DFT results

SCAN run on C49-TiSi2 finished: density of electronic states g(E) within roughly 0.2 eV on either side of the Fermi level = 0.249 states/eV per atom